bixbyite In2O3 (space group Ia-3, no. 206), defect pair of Ti on the In site and a native O interstitial, charge -1, C1 symmetry, local vibrational mode: the 3rd highest of 4 | HSE06 at r²SCAN's lattice (remark: its lab check passed, but had no case like this) | harmonic vibrational frequency: 687 cm^-1
monoclinic Ga2O3, defect pair of Si on the Ga site and Zn on the Ga site, charge 0, at a 4-fold site of Ga, C1 symmetry, local vibrational mode: the highest of 4, mainly a stretch of O-Si | PBEsol at r²SCAN's lattice (remark: its lab check passed, but had no case like this) | harmonic vibrational frequency: 914 cm^-1
interstitial H at the coincidence interface of C54 TiSi2(001) with N-terminated wurtzite AlN(000-1), one solute atom per 0.79 nm², matched at 4:9 surface cells, rotated by 0.1°, AlN strained by 2.5% and 1.9%, with a the shortest axis and c the longest | DFT (r2SCAN) (remark: not checked against measurements; an idealized interface, with no sites tried inside the AlN; on the faces it's nearly two separate defects; the conductor would break within itself first; the fracture surfaces are metastable) | ΔEFS of an interstitial solute, bulk TiSi2 site to TiSi2 fracture surface (negative if bound): -1.59 eV
Ni/Si-terminated NiSi(010) with O in a subsurface interstitial position, axes b < a < c, the most weakly bound atom of an adsorbed layer of 5.2 O atoms/nm² (3 per cell), with the others left on the surface, most stable site up to 2.15 Å deep | r²SCAN+rVV10 on rescaled rev-vdW-DF2 geometries (remark: the same calculation in rev-vdW-DF2 missed its lab check on pure metals; a whole plane shifted sideways, so it may depend on the slab's size; metastable, as a structure with a displaced host atom lies lower) | energy with respect to surface-adsorbed O: 2.01 eV
SiHI3* on Si-terminated HfSi(210) (cell axes b < c < a) | r²SCAN+rVV10//rev-vdW-DF2 (remark: the same calculation in rev-vdW-DF2 missed its lab check on binding energies; an adsorbate has partly split; some starts fell apart, so it may be short-lived) | ΔG_ads (harmonic approximation, 200 °C, 10 Pa): -1.18 eV | ΔG_ads (harmonic approximation, 300 °C, 10 Pa): -0.91 eV | ΔG_ads (harmonic approximation, 400 °C, 10 Pa): -0.65 eV
interstitial Ni in amorphous TiSi2O6, charge 0, mean over cells | DD-PBE0 on r²SCAN geometries (remark: not checked against measurements; a learned potential made the glass; an electronic state is unsure) | overall barrier to travel 10 Å from the most stable position: 1.21 eV
Al2O3 on GaN(0001), Ga atom (bonded to 1 O at 1.93 Å and 3 N at 1.93 to 1.95 Å; bonded to the added O; 1.6 Å into the GaN from the interface at the N face (000-1) of GaN) at an N dangling bond (backed by three Ga) with O in place of the N (charge 0; 1.2 Å into the GaN from the interface at the N face (000-1) of GaN) in a stack | hybrid DFT (HSE06) (remark: one small model of the interface; the glass has partly ordered) | q_Ga (IAO, ground state): 0.92 e
[Pt(C3H2O4)2]²⁻ dissolved in water, square planar, singlet, ligand bound by 4 carboxyl O; ligand, in any protonation state: malonate | ωB97M-V/SMD//B3LYP-D4 with no outer waters | Wiberg bond order of the Pt–O(carboxyl) bond: 0.39